DFT results

With transition-state theory on RPBE//r²SCAN+rVV10, we obtain for the etch step PF3(g) → F (on 1 Hf) + PF2 (on 1 O) (PF3 breaking its P-F bond) on clean amorphous HfO2 surface (1.19 nm² surface cell) (remark: not checked against measurements; a lower path may exist; one patch of a glass that a learned potential made) a log10 of the reaction rate per free site (s⁻¹) from the gas at 1 Torr and 600 °C of -1.0.
Calculations on pseudomorphic Ru on fcc Co(110) with rev-vdW-DF2 (remark: the same calculation in r2SCAN+rVV10 missed its lab check on wetting) yield an energy cost per film atom of growing monolayer 1 from strain-free bulk metal (negative when wetting is favoured) of 0.58 eV, an energy per atom to add ML 2, referenced to strain-free bulk metal of 0.51 eV, an energy per atom to add ML 3, referenced to strain-free bulk metal of 0.60 eV, a Δγ = (E_ML/sub − E_sub − N E_bulk)/A of 1.07 J/m^2, a binding energy per atom of the first monolayer relative to free atoms (positive = bound) of 6.58 eV and a subsurface burial energy of the first monolayer, per atom (negative if burial is favored) of -0.01 eV.
With rev-vdW-DF2, we obtain for the BHBr2/Mo(111) adsorption system (remark: this method missed its lab check on binding energies) a harmonic Gibbs free energy of adsorption at 10 Pa and 200 °C of -1.64 eV, a harmonic Gibbs free energy of adsorption at 10 Pa and 300 °C of -1.38 eV and a harmonic Gibbs free energy of adsorption at 10 Pa and 400 °C of -1.13 eV.
With r2SCAN meta-GGA, we obtain for a Zn atom (bonded to 4 O; 2.67 Å from the defect) at interstitial H (charge +1; as a hydroxyl; nearest metals Zn at 2.4 Å, Zn at 2.4 Å, In at 2.6 Å, Zn at 2.7 Å and In at 2.9 Å) in amorphous InGaZnO4 generated with a cooling rate of 3 K/ps (remark: such values missed their lab check; a learned potential made the glass) a ⁶⁷Zn quadrupole coupling C_Q (eQV_zz/h) of 20.1 MHz and an electric-field-gradient (EFG) asymmetry η of 0.38.